First-principles data

scheelite-type ReNaO4, (001) surface, t_film = 5.8 Å
functional: DFT (PBEsol)
ionization potential: 8.0 eV

Nb3V (Fm-3m)
functional: DFT (PBE)
density: 8.048 g/cm³
mean distance to the nearest neighbour: 2.806 Å
lattice constant a: 6.480 Å
mean distance from V to its 8 nearest neighbours: 2.806 Å
mean distance from Nb to its 8 nearest neighbours: 2.806 Å

H2YGaO4 (Pm, monoclinic)
functional: DFT (PBE)
transverse speed of sound in a polycrystal: 2.964 km/s
elastic Debye temperature: 460.4 K

SnGe3 (R3m), neutral Ge vacancy (next to 3 Ge and 1 Sn), 28-atom cell
functional: DFT (PBE)
density of states within about 0.4 eV of the Fermi level: 0.248 states/eV per atom